When orthorhombic Ta-Nb-Mo-Ni compound TaNbMo2Ni12 (Pmm2) ((001) plane strained biaxially by -0.75%) is calculated with MACE-MPA-0 (machine-learned potential), the energy difference ΔE with respect to the unstrained lattice is 1.621 meV atom⁻¹ and the average in-plane stress (σxx + σyy)/2 (tensile > 0) is -2.883 GPa.
When cubic Ag-Ru compound AgRu3 (Pm-3m) is calculated with DFT-LDA (remark: doubtful), the volume per atom is 13.9 A^3/atom.
When CrWVO6 (P-421m) is calculated with DFT (PBEsol), the magnetization M is 0.54 Bohr magnetons per atom.
We ran DFT (PBE) on tetragonal potassium chromium fluoride (K3CrF7) (P4/mbm) ([100] axis strained uniaxially by -1.5%) and found that its largest on-site spin moment is 1.843 Bohr magnetons, its energy difference ΔE with respect to the unstrained lattice is 0.126 meV atom⁻¹ and its uniaxial stress (tension positive) is -0.191 GPa.
When orthorhombic aluminum oxide (Al2O3) (Pna21) (biaxially strained by +2% in the (001) plane, cell otherwise fixed) is calculated with DFT (PBEsol), the me* is 0.35 m₀.
When rhombohedral GeHf2MgO6 (R3) is calculated with rev-vdW-DF2, the me* is 1.83 m₀.
When Cs3CoBr5 (I4/mcm) (no spin) is calculated with DFT (PBEsol), the ΔE vs. the FM-initialized calculation is 1555 meV per Co atom.
We ran PBE0@PBE on trigonal CdS3SeZn3 (P3m1) (biaxially strained by +4.5% in the (0001) plane, cell otherwise fixed) and found that its calculated direct gap Eg,dir is 2.969 eV.
We ran DFT (PBEsol) on 27R-SiC (R3m) (+3.6% uniaxial strain along [1-100], other dimensions held) and found that its calculated electronic band gap is 1.68 eV. In experiments on unstrained SiC (α (hexagonal), P63mc), the band gap is 2.9 eV.
When WNi2Al (Fm-3m) (on the lattice of TiNi2Al) is calculated with revPBE, the density of states within about 0.2 eV of the Fermi energy is 0.660 states/eV per atom, the average Fermi velocity is 3.850 10⁵ m/s and the largest on-site spin moment is 0.000 Bohr magnetons.
We ran rigid-ion Morse (force field) on tetragonal calcium titanium tin oxide (Ca2TiSnO6) (P4/mmm) and found that its lowest q = 0 optical phonon frequency ν_opt (minus sign if imaginary) is 72.52 cm-1.
We ran DFT-LDA on CdSbS2Br (C2/m) (+3% uniaxial strain along [100]) and found that its calculated electronic band gap is 1.36 eV.
We ran DFT (PBEsol) on NaCl-type IK and found that its static relative permittivity is 5.4. Experimentally, it has a static permittivity of 5 (single crystal, 293 K, at 1 MHz).
When rhombohedral GeMg2O6Ti (R3) is calculated with rigid-ion Morse (force field), the elastic tensor component C44 is 59.88 GPa, the Poisson's ratio (Hill) is 0.292, the longitudinal sound velocity vl (polycrystalline) is 8.191 km s⁻¹, the vt (polycrystal) is 4.437 km s⁻¹ and the Debye temperature from elastic wave velocities is 678.8 K.
When orthorhombic CaMoO6SrZr (Pmmm) is calculated with CHGNet 0.3.0 (machine-learned potential), the lowest q = 0 optical phonon frequency ν_opt (minus sign if imaginary) is -190.7 cm-1.
When trigonal CGePbS (P3m1) (biaxially strained by -1.5% in the (0001) plane, cell otherwise fixed) is calculated with PBE+D3, the energy difference ΔE with respect to the unstrained lattice is 7.179 meV atom⁻¹ and the average in-plane stress (σxx + σyy)/2 (tensile > 0) is -3.718 GPa.